Simulation summary

r2SCAN run on a-InGaZnO4, Zn atom (bonded to 4 O; 3.71 Å from the defect) at an O vacancy holding two H (charge +2; as one H on metal and a hydroxyl; the missing O was bonded to 2 In, 1 Ga and 1 Zn; nearest metals Ga at 2.0 Å, In at 2.2 Å, Zn at 2.5 Å, In at 2.5 Å and Zn at 3.2 Å) (remark: not checked against measurements; a learned potential made the glass; without the cell's charged background, about 0.2 eV higher per unit of positive charge; with the core hole its sign may differ) finished: Zn 1s XPS binding energy shift (initial-state approximation) referenced to the mean of all Zn sites in the defect-free film = 0.43 eV, change in the atom's initial-state Zn 1s binding energy on introducing the defect = 0.06 eV